Calculated properties

* Zn2(AsO4)(OH) in P-1, neutral Zn vacancy, site 2i at 0.39 0.75 1.0, Zn-rich: r²SCAN defect formation enthalpy ΔHf 6.38 eV
* rock salt holmium monoselenide (110) surface, outermost layer HoSe, subsurface HoSe: r²SCAN specific surface energy 0.97 J/m²